When the gas-phase dissociation GaHEt2 → GaEt2 + H is calculated with PBE0-D3(BJ)//ωB97X-D3(BJ) (remark: not checked against measurements), the bond dissociation energy at 0 K is 3.25 eV. We ran LAK on r2SCAN geometries on a Zn atom (neighbours O at 1.91, 1.94 and 2.04 Å; nearest metal Ga at 3.01 Å; 1.86 Å from the defect) at an O vacancy (charge +1; the missing O was bonded to 1 In, 1 Ga and 1 Zn; nearest metals Ga at 1.8 Å, Zn at 1.9 Å, In at 2.4 Å, Zn at 3.3 Å and Zn at 3.4 Å) in amorphous multicomponent oxide with In, Ga and Zn cations in a mole ratio of 2:1:2 (remark: a learned potential made the glass; this form is never the stable one in HSE06) and found that its net s spin on the atom (in its PAW sphere) is 0.043 electrons, its net p spin on the atom (in its PAW sphere) is 0.050 electrons and its net d spin on the atom (in its PAW sphere) is 0.008 electrons. We ran r2SCAN+rVV10 on non-polar orthorhombic (Pbcn) HfO2 with Gd on 12.5% of the cation sites, Ti on 6.25% of the cation sites and compensating vacancies on 3.12% of the O sites (stress-free, one quasi-random Hf26Gd4Ti2O62 cell) and found that its mean Bader charge of Gd is 2.23 e, its mean Bader charge of Hf is 2.72 e, its mean Bader charge of Ti is 2.33 e and its mean Bader charge of O is -1.36 e. We ran r2SCAN+rVV10//rev-vdW-DF2 on H2(ads) on Cl-precovered Rh(111) with an Cl areal density of 7.0 × 10^14 cm⁻² (simulation cell of 1.01 nm² in the surface plane) (remark: the slab's lower magnetic state isn't used; a rough estimate, and no saddle) and found that its energy to press the molecule through the layer, relative to the gas is 0.15 eV. When an O atom (bonded to 2 In and 1 Zn at 1.99 to 2.05 Å) in low-density non-crystalline InGaZnO4 (mass density 5.24 g/cm³) (undefected host, quenched structure no. 1) is calculated with r2SCAN (remark: such values missed their lab check; a learned potential made the glass), the quadrupole coupling C_Q of ¹⁷O is 4.97 MHz and the field-gradient asymmetry η is 0.58. When an isolated pair of neutral Al and Cr atoms (lowest electronic state found) is calculated with scalar-relativistic r2SCAN, the highest occupied orbital energy (0.15 Å apart) is -6.66 eV, the highest occupied orbital energy (0.2 Å apart) is -6.06 eV, the highest occupied orbital energy (0.25 Å apart) is -6.06 eV, the highest occupied orbital energy (0.3 Å apart) is -4.40 eV, the highest occupied orbital energy (0.35 Å apart) is -3.64 eV and the highest occupied orbital energy (0.4 Å apart) is -4.10 eV. When the reaction Mo(cht)(CO)2* + H2 → Mo(cht)(CO)(H2)* + CO on amorphous Al2O3 with 7.2 OH per nm², carrying the product of Mo(cht)(CO)3 → Mo(cht)(CO)2* + CO (lateral cell area: 1.11 nm²) is calculated with r2SCAN+rVV10 (remark: one patch of a glass that a learned potential made; the slab has a lower form), the length of the new Mo-H bond in the product is 1.85 Å. We ran ωB97M-V//ωB97X-D3(BJ) on the gas-phase dissociative electron attachment e⁻ + AlCl3(NHMe2) → AlCl3⁻ + HNMe2 (remark: not checked against measurements) and found that its thermochemical threshold energy at 0 K is 0.62 eV.